Simulation summary

PtCoOSe (R3m, No. 160), (11-20)-oriented surface, 4.6 Å thick film by PBEsol -> electron work function 5.04 eV
Pd2GeSi (Pmn21), (100) surface, 3.5 Å film by PBE -> electron work function 4.75 eV
Ga (Cmce), (010) surface, 15.5 Å film by r2SCAN+D3(BJ) -> electron work function 4.72 eV; vs measured: Ga (orthorhombic, Cmce): work function = 4.2 eV
C11b Cr2Al (I4/mmm, No. 139), (1 1 0)-oriented surface, 10.3 Å thick film by LDA (remark: doubtful) -> electron work function 5.10 eV
RuNiSi4 (P4/mmm, No. 123), (1 0 1)-oriented surface, 12.7 Å thick film by PBEsol -> electron work function 5.04 eV
IrSbS (Pmn2_1, No. 31), (1 0 0)-oriented surface, 9.6 Å thick film by PBE -> electron work function 5.02 eV
TiNbAlC (P-6m2, No. 187), (11-20)-oriented surface, 7.6 Å thick film by PBEsol -> electron work function 3.49 eV
LiNi2Sn (Fm-3m), (110) surface, 8.5 Å film by PBE -> electron work function 4.19 eV
MnP-type NiSi (Pnma), (001) surface, 8.3 Å film by revPBE -> electron work function 4.19 eV; vs measured: NiSi (Pnma): work function = 4.82 eV
titanium, (10-10)-oriented slab, ~13 Å thick, outermost Ti replaced by Ag by PBEsol -> electron work function 4.41 eV
TiMoN2 (P-3m1), (11-20) surface, 9.9 Å film by LDA -> electron work function 3.77 eV
ZrSnSe2S2, nanosheet by PBEsol -> electron work function 5.88 eV